Simulation summary

When intermetallic Ti₂Ni₃Bi₃ [#123] is calculated with r2SCAN+rVV10 (remark: the magnetic order is undecided), the largest atomic magnetic moment is 0.72 μ_B, the spontaneous magnetization is 0.00 T, the magnitude of the spin polarization at the Fermi level is 0.00 % and the E(lowest non-FM order) − E(FM) is -2 meV per magnetic atom. We ran r2SCAN+U on strontium iron molybdenum oxide (SrFeMoO₄) [#26] and found that its largest atomic magnetic moment is 3.97 μ_B, its spontaneous magnetization is 0.28 T and its E(lowest non-FM order) − E(FM) is -108 meV per magnetic atom. When AgNi₃Fe₂O₄(BO₃)₂ [#55] is calculated with r2SCAN+U, the largest atomic magnetic moment is 3.99 μ_B, the spontaneous magnetization is 0.33 T and the E(lowest non-FM order) − E(FM) is -45 meV per magnetic atom. We ran r2SCAN+U+rVV10 on LaFeSnO5 [C2/c] and found that its largest atomic magnetic moment is 3.75 μ_B, its spontaneous magnetization is 0.00 T and its E(lowest non-FM order) − E(FM) is -11 meV per magnetic atom. We ran r2SCAN meta-GGA on YV5Co3 [Pmmm] and found that its largest atomic magnetic moment is 1.70 μ_B, its spontaneous magnetization is 0.09 T, its magnitude of the spin polarization at the Fermi level is 2 % and its E(lowest non-FM order) − E(FM) is -30 meV per magnetic atom. When intermetallic Fe₃Pt₈Al [#12] is calculated with r2SCAN meta-GGA, the largest atomic magnetic moment is 3.38 μ_B, the spontaneous magnetization is 0.80 T, the magnitude of the spin polarization at the Fermi level is 33 % and the E(lowest non-FM order) − E(FM) is 19.2 meV per magnetic atom. When cobalt iridium sulfide (CoIr₂S₅) [#2] is calculated with r2SCAN+rVV10, the largest atomic magnetic moment is 0.79 μ_B, the spontaneous magnetization is 0.10 T, the magnitude of the spin polarization at the Fermi level is 81 % and the E(lowest non-FM order) − E(FM) is 9 meV per magnetic atom. When CuNb₂Br₂F₁₂ [#2] is calculated with rev-vdW-DF2 (remark: the magnetic order is undecided), the largest atomic magnetic moment is 0.66 μ_B, the spontaneous magnetization is 0.03 T and the E(lowest non-FM order) − E(FM) is 0.0 meV per magnetic atom. When AgMnSbO₄F₂ [#2] is calculated with r2SCAN+U+rVV10, the largest atomic magnetic moment is 2.57 μ_B, the spontaneous magnetization is 0.00 T and the E(lowest non-FM order) − E(FM) is -47 meV per magnetic atom. When MgCo₂Si₄O₁₀F₂ [#1] is calculated with r2SCAN+U+rVV10 (remark: the magnetic order is undecided), the largest atomic magnetic moment is 2.63 μ_B, the spontaneous magnetization is 0.31 T and the E(lowest non-FM order) − E(FM) is 0.0 meV per magnetic atom. When BaMnSbSe₄ [#14] is calculated with r2SCAN meta-GGA, the largest atomic magnetic moment is 3.65 μ_B, the spontaneous magnetization is 0.00 T and the E(lowest non-FM order) − E(FM) is -36 meV per magnetic atom. We ran r2SCAN meta-GGA on sodium iron antimonide (NaFe₄Sb₁₂) [#204] and found that its largest atomic magnetic moment is 1.64 μ_B, its spontaneous magnetization is 0.00 T, its magnitude of the spin polarization at the Fermi level is 0.00 % and its E(lowest non-FM order) − E(FM) is -48 meV per magnetic atom. In experiments on it, the ordered moment is 0.6 μB (filled skutterudite, powder, for Fe, 2 K, neutron diffraction). We ran r2SCAN+rVV10 on Ba₄Ti₃V(BO₃)₈ [#167] (remark: the magnetic order is undecided) and found that its largest atomic magnetic moment is 0.82 μ_B, its spontaneous magnetization is 0.02 T and its E(lowest non-FM order) − E(FM) is 0.0 meV per magnetic atom. When TiSiTe3 [P-1] is calculated with r2SCAN meta-GGA, the largest atomic magnetic moment is 0.84 μ_B, the spontaneous magnetization is 0.00 T and the E(lowest non-FM order) − E(FM) is -18 meV per magnetic atom. When nickel gallium fluoride (NiGaF₅) [#14] is calculated with r2SCAN+U, the largest atomic magnetic moment is 1.75 μ_B, the spontaneous magnetization is 0.00 T and the E(lowest non-FM order) − E(FM) is -4 meV per magnetic atom. We ran r2SCAN meta-GGA on scandium hafnium silicide (Sc₂HfSi) [#86] (remark: the magnetic order is undecided) and found that its largest atomic magnetic moment is 0.21 μ_B, its spontaneous magnetization is 0.11 T, its magnitude of the spin polarization at the Fermi level is 7 % and its E(lowest non-FM order) − E(FM) is 2 meV per magnetic atom. When scandium tungsten cobalt boride (ScW₂CoB₃) [#63] is calculated with r2SCAN meta-GGA (remark: the magnetic order is undecided), the largest atomic magnetic moment is 0.23 μ_B, the spontaneous magnetization is 0.00 T, the magnitude of the spin polarization at the Fermi level is 0.00 % and the E(lowest non-FM order) − E(FM) is -1 meV per magnetic atom. We ran r2SCAN meta-GGA on iron silicide (Fe₅Si₃) [#140] and found that its largest atomic magnetic moment is 2.26 μ_B, its spontaneous magnetization is 0.00 T, its magnitude of the spin polarization at the Fermi level is 0.00 % and its E(lowest non-FM order) − E(FM) is -14 meV per magnetic atom. Experimentally, Fe5Si3 (D8_8 (Mn5Si3 type), P63/mcm) has an ordered moment of 1.55 μB (for Fe, 0 K, 6g site). Experimentally, Fe5Si3 (P63/mcm) has a saturation magnetisation of 0.75 T. When tantalum manganese aluminum carbide (Ta₂Mn₄Al₃C₃) [#63] is calculated with r2SCAN meta-GGA, the largest atomic magnetic moment is 2.16 μ_B, the spontaneous magnetization is 0.00 T, the magnitude of the spin polarization at the Fermi level is 0.00 % and the E(lowest non-FM order) − E(FM) is -48 meV per magnetic atom. When cobalt scandium zirconium oxide (CoSc₂ZrO₆) [#73] is calculated with r2SCAN+U, the largest atomic magnetic moment is 2.60 μ_B, the spontaneous magnetization is 0.00 T and the E(lowest non-FM order) − E(FM) is -2 meV per magnetic atom. When W4MnSi2 [Ima2] is calculated with r2SCAN meta-GGA, the largest atomic magnetic moment is 2.60 μ_B, the spontaneous magnetization is 0.03 T, the magnitude of the spin polarization at the Fermi level is 20 % and the E(lowest non-FM order) − E(FM) is -118 meV per magnetic atom. When intermetallic Mn₃Ir [#63] is calculated with r2SCAN meta-GGA, the largest atomic magnetic moment is 3.77 μ_B, the spontaneous magnetization is 0.81 T, the magnitude of the spin polarization at the Fermi level is 39 % and the E(lowest non-FM order) − E(FM) is -371 meV per magnetic atom. In the lab, Mn3Ir (L12 (AuCu3 type), Pm-3m) shows an ordered moment of 2.6 μB (for Mn). When copper technetium oxide (Cu₃TcO₄) [#215] is calculated with r2SCAN+U, the largest atomic magnetic moment is 0.89 μ_B, the spontaneous magnetization is 0.00 T and the E(lowest non-FM order) − E(FM) is -17.3 meV per magnetic atom. When intermetallic Mn₄Fe₂Ga₃ [#164] is calculated with r2SCAN meta-GGA, the largest atomic magnetic moment is 3.48 μ_B, the spontaneous magnetization is 1.80 T, the magnitude of the spin polarization at the Fermi level is 35 % and the E(lowest non-FM order) − E(FM) is 20 meV per magnetic atom.